At the r2SCAN level, YScTe3Se (P-1) shows a modulus of rigidity (G) of 23 GPa and a Young modulus of 59 GPa.

At the r²SCAN+rVV10 level, In3As2P (Cmc2_1) shows a modulus of rigidity (G) of 30 GPa and a Young modulus of 77 GPa.

At the PBEsol level, AcPdGe3 (actinium palladium germanide) (I4mm) shows a modulus of rigidity (G) of 46 GPa and a Young modulus of 119 GPa.

At the r2SCAN level, Fe2RuTe6 (P-31m) shows a modulus of rigidity (G) of 81 GPa and a Young modulus of 192 GPa.

According to r2SCAN, MoRu3B4 (molybdenum ruthenium boride) (P-6m2) has a modulus of rigidity (G) of 180 GPa and a Young modulus of 454 GPa.

According to r²SCAN+U, Cr2Ti2O7 (chromium titanium oxide) (P-1) has a modulus of rigidity (G) of 106 GPa and a Young modulus of 269 GPa.

According to r²SCAN+U+rVV10, scacchite (MnCl2) (R-3m) has a modulus of rigidity (G) of 13 GPa and a Young modulus of 33 GPa.

At the r2SCAN level, Ti2GeN (P6_3/mmc) shows a modulus of rigidity (G) of 93 GPa and a Young modulus of 239 GPa.